Calculated properties

a 3-atom Ru cluster on bare RuO2(110), unreacted with the surface | RPBE (remark: the same calculation in r2SCAN+rVV10 missed its lab check; rests on an intact structure that is metastable against reacting with the surface; the slab's magnetism may be an artefact; the heaped form may be barely stable, or a saddle) | energy of the heaped or upright form less the flat-lying form: 0.68 eV
near-interface Si dangling bond backed by three C, SiO2 on 4H-SiC(11-20), 0.8 Å into the 4H-SiC from interface 2, total charge +1, reaction: Si-H + H in a bond of the channel → bare Si + H2 | HISS (remark: one path at one site in one model; an end point may not be fully relaxed; a higher saddle may be missing; more than one step, with one saddle converged; the same calculation in HSE06 missed its lab check) | energy of the transition state relative to the neutral dangling bond alone, H2 in the gas and a hole at the valence edge of 4H-SiC: -0.28 eV
model of the native oxide film on cobalt, wurtzite CoO(0001) with bridging OH at a surface density of 5.7 nm⁻², reaction [C2H3O2]* + MoO2Cl2 → Cl* + [C2H3O2]MoO2Cl* at a full inhibitor layer of acetic acid (bound by AcOH + OH* → C2H3O2* + H2O; 5.7 per nm²), 1.40 nm² periodic slab, gas held at 10 Pa | transition-state theory on r2SCAN+rVV10 (remark: not checked against measurements; from a constrained structure, not a true saddle; its electronic state is in doubt; with estimated vibrations) | log10 of the forward turnover frequency in s⁻¹ at 400 °C, neglecting the reverse reaction: 3.6
gas-phase dissociative electron attachment e⁻ + AsH(OMe) → AsH⁻ + OCH3 | r2SCAN-D4//ωB97X-D3(BJ) (remark: not checked against measurements) | reaction threshold energy from thermochemistry at 0 K: 1.60 eV